First-principles data

1. RbWF6 [R-3]: PET-OMat-S (machine-learned potential) bulk modulus B0 15 GPa
2. VCoSi [F-43m]: PBEsol bulk modulus B0 210 GPa
3. V2MoSi [Ama2]: PET-MAD-S 1.6 (machine-learned potential) bulk modulus B0 217 GPa
4. BiGa2Rh4SbV4 [No. 82]: PET-MAD-S 1.6 (machine-learned potential) bulk modulus B0 152 GPa
5. NaGaSiO4 [I-4]: LDA bulk modulus B0 51 GPa
6. Ti3RuZnCd [I4/mmm]: PBEsol bulk modulus B0 141 GPa
7. Ag3Zn [No. 47]: SevenNet-0 (machine-learned potential) bulk modulus B0 88 GPa
8. Ga2InN4Y [No. 82]: PBEsol bulk modulus B0 150 GPa
9. CNTaZr [No. 186]: PBEsol bulk modulus B0 285 GPa
10. Ag3Nb4 [No. 191]: HSE06 bulk modulus B0 158 GPa
11. ClI3Sb4Te4 [No. 8]: rVV10 bulk modulus B0 23 GPa
12. Al2GaPt9 [No. 164]: PET-OMat-S (machine-learned potential) bulk modulus B0 213 GPa